1. Rh4Mg3Ca [#123]: r2SCAN (remark: metallic, and in good metals electrons carry most of the heat) B/G 2.04, longitudinal elastic wave velocity (vl) 5.12 km/s, vt 2.79 km/s, mean acoustic wave velocity 3.11 km/s, ΘD 368 K, minimum lattice thermal conductivity 0.94 W/mK
2. AuBaTeF [#129]: r2SCAN+rVV10 density 8.37 g/cm³
3. BaIrPd2In4 [R-3m]: r2SCAN bulk elastic modulus 69 GPa
4. FeCrO4F [C2/c]: r2SCAN+U mean Bader charge on iron atoms 2.08 e, mean Bader charge on chromium atoms 2.24 e, mean Bader charge on oxygen atoms -0.90 e, mean Bader charge on fluorine atoms -0.73 e
5. PuSrNa2S4 [#10]: r2SCAN formation energy per atom -1.85 eV atom⁻¹
6. Mg2Na3SbS6 [#12]: r2SCAN with spin–orbit coupling spin splitting of the valence band 0.00 meV, spin-splitting parameter α of the valence band 0.00 eV Å, conduction-electron spin splitting 0.00 meV, k-linear conduction-band spin-splitting coefficient 0.00 eV Å
7. C8H8N2Na2O14U [#2]: r2SCAN+U electron DOS effective mass 12 m_e, effective density of states at the conduction band edge at 300 K 1e+21 cm⁻³, ΔE to next CB 0.10 eV, hole effective mass mh* 21 m_e, density-of-states mass md* for holes 13 m_e, effective density of states in the valence band at 300 K 1.2e+21 cm⁻³
8. ReCe2C2 [#62]: r2SCAN number of 2p electrons per carbon atom in filled states 3.1, centroid of the occupied C 2p PDOS (EF = 0) -3.26 eV
9. Ag2CaGeSe4 [#31]: r2SCAN+rVV10 electron DOS effective mass 0.20 m_e, effective density of states at the conduction band edge at 300 K 2.3e+18 cm⁻³, ΔE to next CB 0.82 eV, hole effective mass mh* 1.5 m_e, density-of-states mass md* for holes 2.7 m_e, effective density of states in the valence band at 300 K 1.1e+20 cm⁻³
10. Cr2BiNaO8 [#119]: r2SCAN shifted to the HSE06 gap refractive index at 589 nm (E ⊥ c) 2.25, index of refraction along c at a wavelength of 589 nm 2.51
11. FeTi3Sb2P6O24 [#146]: r2SCAN+U shifted to the HSE06 gap refractive index at 589 nm (E ⊥ c) 1.76, index of refraction along c at a wavelength of 589 nm 1.60
12. CdCl2·2H2O [#12]: r2SCAN+rVV10 me* 0.40 m_e
13. GaPt2Hf2Sb [#122], 121Sb Mössbauer parameters: r2SCAN isomer shift (IS) at the Sb site relative to InSb 2.36 mm/s, quadrupole coupling eQV_zz at the Sb site -0.71 mm/s, electric field gradient (EFG) Vzz at antimony nuclei 1.63 ×10²¹ V/m², electric field gradient asymmetry η at the antimony nucleus 0.00
14. Pt2NbTa5 [#115]: r2SCAN nearest-neighbour Ta–Nb distance 2.57 Å, Ta–Ta nearest-neighbor distance 2.58 Å, nearest-neighbour Ta–Pt distance 2.86 Å
15. LaScMoO6 [P312]: r2SCAN me* 3.40 m_e
16. SnNi2Ca2 [#65]: r2SCAN computed band gap with SOC 0.00 eV
17. CeNiSn [Pnma]: r2SCAN color coordinate L* 74, CIELAB a* 2, CIELAB b* (+ yellow, − blue) 3, C* value in CIELAB color space 4
18. Au2YSr2 [#127]: r2SCAN Fermi-level density of states g(EF) in the presence of SOC 0.67 per eV per atom
19. trilithium hexafluorovanadate [#33]: HSE06 computed minimum direct band gap 3.69 eV
20. Sn2MnHf6 [#189]: r2SCAN Fermi-level density of states g(EF) in the presence of SOC 0.64 per eV per atom
21. GaAg2Ba8 [#12]: r2SCAN mean Bader charge on barium atoms 0.75 e, mean Bader charge on silver atoms -1.87 e, mean Bader charge on gallium atoms -2.25 e
22. In4Rh2Ti5 [#55]: r2SCAN color coordinate L* 78, CIELAB a* 1, CIELAB b* (+ yellow, − blue) 3, C* value in CIELAB color space 3
23. KPb2F5 [Cmcm]: r2SCAN nearest-neighbour Pb–F distance 2.39 Å, nearest-neighbour K–F distance 2.57 Å
24. SnFeNa2O4 [#10]: r2SCAN+U energy above the ground-state hull 9 meV atom⁻¹, density 5.07 g/cm³, heat of formation with spin-orbit effects included -1.848 eV atom⁻¹
25. AlSc6Sb2 [#189]: r2SCAN ħω_p (intraband, unscreened) 1.68 eV, minimum principal-axis bare plasma energy ħω_p,min 1.44 eV, first (lowest) plasmon energy 14.65 eV, quasi-static Q_LSPR (−ε1/ε2) at 633 nm 0.03, total solar absorptance of an opaque surface 54 %, visible light transmittance of a 10 nm film 37 %
26. GaInAg2 [#166]: r2SCAN electric field gradient (EFG) Vzz at silver nuclei -1.99 ×10²¹ V/m², electric field gradient asymmetry η at the silver nucleus 0.00, electric field gradient (EFG) Vzz at indium nuclei -5.57 ×10²¹ V/m², electric field gradient asymmetry η at the indium nucleus 0.00, In quadrupolar coupling magnitude 104 MHz, In NQR frequency ν_NQR (highest line) 17.3 MHz
27. In2Te3 [C2/m]: r2SCAN+rVV10 Te 5p-band center vs. VBM (occupied states) -2.17 eV
28. Co6CaGe6 [#71]: r2SCAN electric field gradient (EFG) Vzz at calcium nuclei -1.23 ×10²¹ V/m², electric field gradient asymmetry η at the calcium nucleus 0.40, Ca quadrupolar coupling magnitude 1.21 MHz, Ca NQR frequency ν_NQR (highest line) 0.255 MHz
29. ScRb2F5 [#12]: r2SCAN bulk elastic modulus 34 GPa
30. ZnTl2GeCl6 [#148]: r2SCAN+rVV10 Cl quadrupolar coupling magnitude 23.4 MHz, Cl NQR frequency ν_NQR (highest line) 11.7 MHz
31. Sn2CuZr6 [#189]: r2SCAN imaginary dielectric function ε2 (interband only) at 0.5 eV 56, imaginary dielectric function ε2 (interband only) at 0.75 eV 30, imaginary dielectric function ε2 (interband only) at 1 eV 24, imaginary dielectric function ε2 (interband only) at 1.25 eV 23, imaginary dielectric function ε2 (interband only) at 1.5 eV 29, imaginary dielectric function ε2 (interband only) at 2 eV 19
32. BaCaMgGa [F-43m]: r2SCAN ħω_p (intraband, unscreened) 3.82 eV, first (lowest) plasmon energy 9.82 eV, quasi-static Q_LSPR (−ε1/ε2) at 633 nm 0.32, total solar absorptance of an opaque surface 39 %, visible light transmittance of a 10 nm film 27 %, mean imaginary dielectric constant ε₂ due to interband transitions at wavelengths of 800 to 2500 nm 27